Task: estimate the r2SCAN result for Ti4Ga2S (space group C2/m).
Answer: enthalpy of formation -0.78 eV/atom

Task: estimate the PBEsol result for LaIr2AsSi (space group I4mm).
Answer: enthalpy of formation -0.90 eV/atom

Q: What does r2SCAN give for B82 Ni₂In?
A: The enthalpy of formation is -0.01 eV/atom.

Task: estimate the optB88-vdW result for C₂H₆Mg (space group P2₁/c) (remark: doubtful: it includes the strain energy of another functional's geometry).
Answer: enthalpy of formation -0.13 eV/atom

Q: What does MACE-MPA-0 (machine-learned potential) give for Sr2CaRuO6 (space group I4/m)?
A: The enthalpy of formation is -2.33 eV/atom.

Task: estimate the rSCAN result for NaBaCoH6 (space group F-43m) (remark: doubtful: it includes the strain energy of another functional's geometry).
Answer: enthalpy of formation -0.46 eV/atom

Q: What does PBEsol give for Zr₈Pt₄Zn₃Hg (space group Immm)?
A: The enthalpy of formation is -0.58 eV/atom.

Q: What does MACE-MPA-0 (machine-learned potential) give for MgSn₂Se₃ (space group C2/c)?
A: The enthalpy of formation is -0.66 eV/atom.

Task: estimate the r2SCAN-L result for ordered Hf₂.₅Ti₀.₅Rh₂ (space group P4/mmm) (remark: doubtful: it includes the strain energy of another functional's geometry).
Answer: enthalpy of formation -0.68 eV/atom

Q: What does PBEsol give for Nb₄Ru₂NiAl₉ (space group P4mm)?
A: The enthalpy of formation is -0.30 eV/atom.

Task: estimate the PET-OMat-S (machine-learned potential) result for Au₅Li₄ (space group I4/mmm).
Answer: enthalpy of formation -0.44 eV/atom

Q: What does LDA give for CrCu7 (space group Fm-3m) (remark: doubtful: it includes the strain energy of another functional's geometry)?
A: The enthalpy of formation is 0.19 eV/atom.

Task: estimate the HSE06 result for TaV₃O₈ (space group R3̄).
Answer: enthalpy of formation -2.50 eV/atom

Task: estimate the r2SCAN result for CsRbMgCrH6 (space group P3m1) (spins ferromagnetic).
Answer: enthalpy of formation -0.26 eV/atom

Task: estimate the PET-OMat-S (machine-learned potential) result for ZrPt2Ge3 (space group I4/mmm).
Answer: enthalpy of formation -0.50 eV/atom

Q: What does PET-OMat-S (machine-learned potential) give for Bi5SnS5 (space group C2/m)?
A: The enthalpy of formation is -0.10 eV/atom.

Task: estimate the LDA result for Mg₄ZrAg₅ (space group P4/mmm) (remark: doubtful: it includes the strain energy of another functional's geometry).
Answer: enthalpy of formation -0.22 eV/atom

Task: estimate the HSE06 result for Nb5W (space group P4/mmm) (remark: doubtful: it includes the strain energy of another functional's geometry).
Answer: enthalpy of formation -0.01 eV/atom

Task: estimate the PBEsol result for ScPtAuCu (space group Pmmm).
Answer: enthalpy of formation -0.61 eV/atom

Task: estimate the MS2 result for CdSc₄Ir₂ (space group R3̄m) (remark: doubtful: it includes the strain energy of another functional's geometry).
Answer: enthalpy of formation -0.63 eV/atom

Q: What does HSE06 give for SrGeS₂O₈ (space group R3̄m)?
A: The enthalpy of formation is -1.79 eV/atom.

Q: What does r2SCAN+D3(BJ) give for ordered W₀.₅Mo₀.₅S₂ (space group Cmm2)?
A: The enthalpy of formation is -1.01 eV/atom.

Q: What does PBEsol give for Zn₂SnSiO₆ (space group R3)?
A: The enthalpy of formation is -1.86 eV/atom.

Q: What does PBEsol give for Y3In3ZrTe8 (space group R-3m)?
A: The enthalpy of formation is -0.93 eV/atom.